DFT results

elementary step RhF6* + Zn* ⟶ RhF5* + ZnF* on Zn-precovered Rh(111) at 15.9 Zn per nm², 1.01 nm² cell
functional: rev-vdW-DF2
remark: the barrier may be too low, as DFT didn't follow the whole path; DFT didn't follow the whole path
Rh-F bond length in the transition state (breaking bond): 1.89 angstrom
F-Zn bond length in the transition state (forming bond): 4.20 angstrom
modulus of the imaginary harmonic frequency of the transition structure on a rigid slab: 20 cm^-1
transition-state net Bader charge of the adsorbate: -1.98 e